Calculated properties

We ran hybrid DFT (HSE06) on Li on C's site in C in Fd-3m (charge -2, spin 1/2, about C3v symmetry, nucleus: C with 4 C at 1.53 to 1.55 Å, 2.4 Å from the atom with the most spin, mean of 3 alike) and found that its isotropic ¹³C hyperfine coupling constant is 27.9 MHz, its ¹³C anisotropic hyperfine parameter b (A∥ = a + 2b) is 4.18 MHz, its net unpaired spin inside the atomic Voronoi polyhedron is 0.031 electrons, its spin-up minus spin-down s occupation in the atom's PAW sphere is 0.004 electrons and its PAW-sphere p spin population of the atom is 0.020 electrons.
We ran DD-PBE0 on HSE06 geometries on the Be–Ge complex (Be_Si–Ge_Si) in 4H-SiC (4H polytype, charge -1, spin 1/2, on the hexagonal site of Si and the hexagonal site of Si, about C1 symmetry, nucleus: C with 1 Be at 1.83 Å, 2 Si at 1.84 Å and 1 Ge at 1.94 Å, 3.11 Å from the atom with the most spin) and found that its isotropic ¹³C hyperfine coupling constant is 20.9 MHz, its ¹³C anisotropic hyperfine parameter b (A∥ = a + 2b) is 9.14 MHz and its net unpaired spin inside the atomic Voronoi polyhedron is 0.087 electrons.
When C on N's site next to Hf on Al's site in wurtzite AlN in P63mc (charge +1, spin 1/2, about C3v symmetry, nucleus: C with 3 Al at 1.97 Å and 1 Hf at 2.09 Å, part of the defect and with the most spin) is calculated with DD-PBE0 on HSE06 geometries, the isotropic ¹³C hyperfine coupling constant is 55.0 MHz, the ¹³C anisotropic hyperfine parameter b (A∥ = a + 2b) is 58.9 MHz and the net unpaired spin inside the atomic Voronoi polyhedron is 0.650 electrons.